According to transition-state theory on ωB97M-V//PBE0-D3(BJ), the gas-phase reaction TeF2 + H2O → TeF(OH) + HF (remark: not checked against measurements; the barrier from the reactants' complex may be much higher) has a base-10 logarithm of the per-molecule reaction rate in s⁻¹ at 200 °C and p(co-reactant) = 100 Pa of 0.2, a base-10 logarithm of the per-molecule reaction rate in s⁻¹ at 300 °C and p(co-reactant) = 100 Pa of 0.6 and a base-10 logarithm of the per-molecule reaction rate in s⁻¹ at 400 °C and p(co-reactant) = 100 Pa of 0.9.
At the transition-state theory on PBE0-D3(BJ) level, the gas-phase reaction ScMe3 + NH3 → ScMe2(NH2) + CH4 (remark: not checked against measurements; the reactants first form a complex; the barrier from the reactants' complex may be much higher; at the collision or kT/h limit) shows a base-10 logarithm of the per-molecule reaction rate in s⁻¹ at 400 °C and p(co-reactant) = 100 Pa of 6.9.
At the transition-state theory on PBE0-D3(BJ)//ωB97M-V level, the gas-phase reaction Fe(acac)2 + H2O → Fe(OH)(acac) + Hacac (acac: acetylacetonato) (remark: not checked against measurements; the saddle lies below the separated products; the barrier from the reactants' complex may be much higher) shows a base-10 logarithm of the per-molecule reaction rate in s⁻¹ at 200 °C and p(co-reactant) = 100 Pa of -1.1, a base-10 logarithm of the per-molecule reaction rate in s⁻¹ at 300 °C and p(co-reactant) = 100 Pa of 0.8 and a base-10 logarithm of the per-molecule reaction rate in s⁻¹ at 400 °C and p(co-reactant) = 100 Pa of 1.7.
According to transition-state theory on CCSD(T)//PBE0-D3(BJ), the gas-phase reaction Ta(NtBu)(NMe2)3 + HF → Ta(NtBu)F(NMe2)2 + HNMe2 (remark: not checked against measurements; the reactants first form a complex; the barrier from the reactants' complex may be much higher) has a base-10 logarithm of the per-molecule reaction rate in s⁻¹ at 200 °C and p(co-reactant) = 100 Pa of 5.6, a base-10 logarithm of the per-molecule reaction rate in s⁻¹ at 300 °C and p(co-reactant) = 100 Pa of 5.1 and a base-10 logarithm of the per-molecule reaction rate in s⁻¹ at 400 °C and p(co-reactant) = 100 Pa of 4.7.
At the transition-state theory on r2SCAN-D4//PBE0-D3(BJ) level, the gas-phase reaction Y(NMe2)3 + NH3 → Y(NH2)(NMe2)2 + HNMe2 (remark: not checked against measurements; the saddle lies below the separated products; the reactants first form a complex; the barrier from the reactants' complex may be much higher; at the collision or kT/h limit) shows a base-10 logarithm of the per-molecule reaction rate in s⁻¹ at 400 °C and p(co-reactant) = 100 Pa of 6.9.
At the transition-state theory on r2SCAN-D4//PBE0-D3(BJ) level, the gas-phase reaction NiF2 + H2 → NiHF + HF (remark: not checked against measurements; the saddle lies below the separated products; oxidative addition wasn't searched) shows a base-10 logarithm of the per-molecule reaction rate in s⁻¹ at 200 °C and p(co-reactant) = 100 Pa of -2.4, a base-10 logarithm of the per-molecule reaction rate in s⁻¹ at 300 °C and p(co-reactant) = 100 Pa of -1.1 and a base-10 logarithm of the per-molecule reaction rate in s⁻¹ at 400 °C and p(co-reactant) = 100 Pa of -0.2.
At the transition-state theory on ωB97M-V//PBE0-D3(BJ) level, the gas-phase reaction TeBr2 + NH3 → TeBr(NH2) + HBr (remark: not checked against measurements; the barrier from the reactants' complex may be much higher) shows a base-10 logarithm of the per-molecule reaction rate in s⁻¹ at 200 °C and p(co-reactant) = 100 Pa of -9.9, a base-10 logarithm of the per-molecule reaction rate in s⁻¹ at 300 °C and p(co-reactant) = 100 Pa of -7.7 and a base-10 logarithm of the per-molecule reaction rate in s⁻¹ at 400 °C and p(co-reactant) = 100 Pa of -6.2.
At the transition-state theory on r2SCAN-D4//PBE0-D3(BJ) level, the gas-phase reaction SiH3(NsBu2) + NH3 → SiH3(NH2) + HNsBu2 (remark: not checked against measurements; the barrier from the reactants' complex may be much higher) shows a base-10 logarithm of the per-molecule reaction rate in s⁻¹ at 200 °C and p(co-reactant) = 100 Pa of -10.5, a base-10 logarithm of the per-molecule reaction rate in s⁻¹ at 300 °C and p(co-reactant) = 100 Pa of -8.4 and a base-10 logarithm of the per-molecule reaction rate in s⁻¹ at 400 °C and p(co-reactant) = 100 Pa of -6.9.
At the transition-state theory on r2SCAN-D4//PBE0-D3(BJ) level, the gas-phase reaction WCl5 + SiH4 → WHCl4 + SiH3Cl (remark: not checked against measurements; spin-orbit coupling is treated only roughly) shows a base-10 logarithm of the per-molecule reaction rate in s⁻¹ at 200 °C and p(co-reactant) = 100 Pa of -4.3, a base-10 logarithm of the per-molecule reaction rate in s⁻¹ at 300 °C and p(co-reactant) = 100 Pa of -3.0 and a base-10 logarithm of the per-molecule reaction rate in s⁻¹ at 400 °C and p(co-reactant) = 100 Pa of -2.1.
According to transition-state theory on PBE0-D3(BJ), the gas-phase reaction P(OiPr)3 + H2O → P(OH)(OiPr)2 + iPrOH (remark: not checked against measurements; the barrier from the reactants' complex may be much higher) has a base-10 logarithm of the per-molecule reaction rate in s⁻¹ at 200 °C and p(co-reactant) = 100 Pa of -15.9, a base-10 logarithm of the per-molecule reaction rate in s⁻¹ at 300 °C and p(co-reactant) = 100 Pa of -12.8 and a base-10 logarithm of the per-molecule reaction rate in s⁻¹ at 400 °C and p(co-reactant) = 100 Pa of -10.6.
According to transition-state theory on ωB97M(2)//PBE0-D3(BJ), the gas-phase reaction Si(nPr)(OMe)3 + HF → Si(nPr)F(OMe)2 + MeOH (remark: not checked against measurements; the barrier from the reactants' complex may be much higher) has a base-10 logarithm of the per-molecule reaction rate in s⁻¹ at 200 °C and p(co-reactant) = 100 Pa of -4.2, a base-10 logarithm of the per-molecule reaction rate in s⁻¹ at 300 °C and p(co-reactant) = 100 Pa of -3.1 and a base-10 logarithm of the per-molecule reaction rate in s⁻¹ at 400 °C and p(co-reactant) = 100 Pa of -2.3.
At the transition-state theory on ωB97M-V//PBE0-D3(BJ) level, the gas-phase reaction Te(iPr)2 + H2O → Te(iPr)(OH) + C3H8 (remark: not checked against measurements; the barrier from the reactants' complex may be much higher) shows a base-10 logarithm of the per-molecule reaction rate in s⁻¹ at 200 °C and p(co-reactant) = 100 Pa of -24.5, a base-10 logarithm of the per-molecule reaction rate in s⁻¹ at 300 °C and p(co-reactant) = 100 Pa of -19.8 and a base-10 logarithm of the per-molecule reaction rate in s⁻¹ at 400 °C and p(co-reactant) = 100 Pa of -16.4.
According to transition-state theory on ωB97M(2)//PBE0-D3(BJ), the gas-phase reaction Zr(MeCp)2Me(OMe) + H2O → Zr(MeCp)Me(OH)(OMe) + MeCpH (remark: not checked against measurements; the barrier from the reactants' complex may be much higher) has a base-10 logarithm of the per-molecule reaction rate in s⁻¹ at 200 °C and p(co-reactant) = 100 Pa of -8.3, a base-10 logarithm of the per-molecule reaction rate in s⁻¹ at 300 °C and p(co-reactant) = 100 Pa of -6.5 and a base-10 logarithm of the per-molecule reaction rate in s⁻¹ at 400 °C and p(co-reactant) = 100 Pa of -5.2.
According to transition-state theory on r2SCAN-D4//PBE0-D3(BJ), the gas-phase reaction Sn(iPr)(NMe2)3 + HF → Sn(iPr)F(NMe2)2 + HNMe2 (remark: not checked against measurements; the reactants first form a complex; the barrier from the reactants' complex may be much higher; at the collision or kT/h limit) has a base-10 logarithm of the per-molecule reaction rate in s⁻¹ at 400 °C and p(co-reactant) = 100 Pa of 6.9.
At the transition-state theory on PBE0-D3(BJ) level, the gas-phase reaction Hf(OiPr)4 + NH3 → Hf(NH2)(OiPr)3 + iPrOH (remark: not checked against measurements; the saddle lies below the separated products; the barrier from the reactants' complex may be much higher) shows a base-10 logarithm of the per-molecule reaction rate in s⁻¹ at 200 °C and p(co-reactant) = 100 Pa of -3.3, a base-10 logarithm of the per-molecule reaction rate in s⁻¹ at 300 °C and p(co-reactant) = 100 Pa of -2.6 and a base-10 logarithm of the per-molecule reaction rate in s⁻¹ at 400 °C and p(co-reactant) = 100 Pa of -2.0.
At the transition-state theory on ωB97M-V//PBE0-D3(BJ) level, the gas-phase reaction Pt(MeCp)Me3 + SiH4 → Pt(MeCp)HMe2 + SiH3Me (remark: not checked against measurements; oxidative addition wasn't searched) shows a base-10 logarithm of the per-molecule reaction rate in s⁻¹ at 200 °C and p(co-reactant) = 100 Pa of -17.4, a base-10 logarithm of the per-molecule reaction rate in s⁻¹ at 300 °C and p(co-reactant) = 100 Pa of -14.0 and a base-10 logarithm of the per-molecule reaction rate in s⁻¹ at 400 °C and p(co-reactant) = 100 Pa of -11.7.